crystal & symmetry & system & functional & result & experiment \\
\hline
palmierite-type barium orthovanadate & - & at 8 GPa & r²SCAN & static dielectric constant ε$_0$ 14.5 & Ba3V2O8 (R-3m) at ambient pressure: static permittivity = 13 (ceramic, at microwave frequency) \\
InZn$_2$Ti$_3$ & P4/mmm & - & r²SCAN & E$_f$ -0.22 eV per atom & - \\
InS & R-3m & -3% biaxial strain in the (0001) plane & PET-OMAD-S+D3(BJ) (machine-learned potential) & elastic strain energy 15.15 meV/atom; avg. in-plane stress (+ = tension) -3.479 GPa & - \\
Ca2Au & Cmce & -0.5% uniaxial strain along [100] & HSE06 & calculated band-gap energy 0.00 eV & - \\